[r2SCAN+rVV10, from the Fermi surface] rhombohedral InGeTe₂ (R-3m): average unscreened plasma frequency = 5.09 eV
[r2SCAN, from the Fermi surface] Zr₂GaC MAX phase: average unscreened plasma frequency = 3.92 eV
[r2SCAN, from the Fermi surface] Ta2GaC MAX phase (P63/mmc): average unscreened plasma frequency = 4.98 eV
[r2SCAN, from the Fermi surface] orthorhombic Ca₂ZnN (Cmcm): average unscreened plasma frequency = 3.21 eV